First-principles data

| Crystal | System | Theory | Remark | Transition level above valence band of In0.5Ga0.5As (+2/+1) [eV] |
|---|---|---|---|---|
| regular As-As bond with added H and F near the interface of Al2O3 on As-terminated In0.5Ga0.5As(001) | 1.2 Å beneath the top (001) surface of In₀.₅Ga₀.₅As, As-terminated, in contact with Al₂O₃, interface 1 | TASK | one site in one model; one charge is only metastable; the defect moves or rebonds away from this site; includes a wider rearrangement of the stack; the same calculation in HSE06 missed its lab check | -0.79 |